Simulation summary

HSE06 hybrid DFT run on Au1 In1 Se2 (P4_2/m) finished: calculated E_g = 3.19 eV
HSE06 hybrid DFT run on Al1 Ga1 Os1 (Fdd2) finished: calculated E_g = 1.21 eV